First-principles data

1. SnSb2Se2Te2 [R3m], As_Te (site 2 of 2), 1/8 substitution: PET-MAD-S 1.6 (machine-learned potential) (remark: doubtful: it includes the strain energy of another functional's geometry) substitution energy 0.36 eV
2. NbSnSeS3 [Pm]: PBE+D3(BJ) average nearest-neighbor distance around S (CN = 3) 2.547 Å, average nearest-neighbor distance around Se (CN = 3) 2.676 Å
3. Sr3As4(010) surface [Fdd2], 8.9 Å thick film: r2SCAN ionisation energy 3.38 eV
4. Hf3S4Se2 [C2/m], two-dimensional crystal, 2-layer: LDA calculated bandgap 0.57 eV
5. TaNbSe8 [P422]: AM05 near-Fermi-level density of states (DOS, window half-width ≈ 0.4 eV) 0.268 states/eV per atom
6. 3R-MoS2 [R3m], sheet, 2 layers: rev-vdW-DF2 cleavage energy Ecl 0.38 J m⁻²
7. Cr2CO(11-20) surface [P-6m2], 5.4 Å thick film: PET-MAD-S 1.6 (machine-learned potential) surface formation energy 2.22 J m⁻²
8. LiBiTi2O6 [Pm], neutral O vacancy (next to 2 Ti), 30-atom cell: HSE06 calculated highest occupied to lowest unoccupied eigenvalue gap 2.282 eV
9. CaZrS3 [Pnma]: PBE (remark: doubtful: it includes the strain energy of another functional's geometry) formation energy from the elements -1.84 eV atom⁻¹
10. Al2NP(11-20) surface [P3m1], 6.9 Å thick film: PBEsol electron affinity (EA) 3.83 eV
11. InGa3P4(010) surface [Cm], 7.8 Å thick film: PBE0@PBE calculated bandgap 2.60 eV
12. SiGeO4 [Cmmm], (100) surface, 9.2 Å film: PBE surface formation energy 1.10 J m⁻²